DFT results

Within r2SCAN molecular dynamics, the recoil ejection of SiH from the surface of α-cristobalite SiO2(101) with 4.9 Si-H per nm² (kick along the outward normal to the group SiH as a whole, which has 3 Si-O bonds to the surface and whose Si lies 1.35 Å below the highest atom, 1.63 nm² cell at 0 K, one trajectory after a recoil of 23.13 eV) is found to have an outward normal displacement Δz of SiH at 4.42 fs of 0.53 angstrom, an outward normal displacement Δz of SiH at 9.01 fs of 1.02 angstrom, an outward normal displacement Δz of SiH at 14.61 fs of 1.51 angstrom, an outward normal displacement Δz of SiH at 21.82 fs of 2.01 angstrom, an outward normal displacement Δz of SiH at 30.76 fs of 2.51 angstrom and an outward normal displacement Δz of SiH at 42.21 fs of 3.03 angstrom.